Simulation summary

short-circuited Pt/BaTiO3/Pt heterostructure (tetragonal P4mm film, all layers (001)-oriented), 17 cation planes thick, ending in TiO2, fcc Pt strained to fit the film, abrupt single-domain model, with Hf in place of all the outermost cations at its top interface, polarized toward the top interface, reached by spontaneous reversal from the opposite polarity, at the interface that the polarization points toward; r2SCAN+rVV10 (remark: not checked against measurements); 2D density of Hf(film)···Pt(electrode) close contacts: 25.4 per nm²; minimum distance between Hf in the film and Pt in the electrode: 2.93 Å; interatomic distance averaged over Hf(film)···Pt(electrode) contacts: 2.93 Å